First-principles data

r²SCAN predicts that La2Ni4CuAs3 (space group P-4m2) has a reflectance at 450 nm of 44 %, a reflectance at 550 nm of 43 %, a reflectance at 633 nm of 47 % and a reflectance at 650 nm of 48 %.